Calculated properties

[r²SCAN+rVV10] amine-functionalized monoclinic HfO₂(001) bearing 3.8 bridging NH₂ and 3.8 bridging OH groups per square nanometer, surface N atom (bonded to 2 H and Hf, and to N of the adsorbate; 1.1 Å above the adsorbate-free surface's top heavy atom) beside reacted NF3 (split into F2N (on N) and F (on Hf)), areal coverage of 0.95 per square nanometer (remark: the surface is metastable, as it has a lower form; other products may be lower): d_min(N–H) = 1.02 Å, max. N-H bond distance = 1.03 Å, internuclear distance of the nitrogen-hafnium bond = 2.54 Å, nitrogen–nitrogen bond length to the adsorbed species = 1.39 Å
[r²SCAN+rVV10] β-Si₃N₄(0001) slab terminated by 6.0 NH₂ and 6.0 NH per square nanometer of surface, surface N atom (bonded to 2 H and Si, and to Ni of the adsorbate; 0.1 Å below the adsorbate-free surface's top heavy atom; one of 2 alike) beside the adsorbed product of the step N-H* + NiCp2 → N-Ni(C5H5)* + CpH, areal coverage of 0.67 per square nanometer (remark: the product may have lower forms): d_min(N–H) = 1.02 Å, max. N-H bond distance = 1.03 Å, internuclear distance of the nitrogen-silicon bond = 1.78 Å, r(N_surf–Ni_ads) = 1.88 Å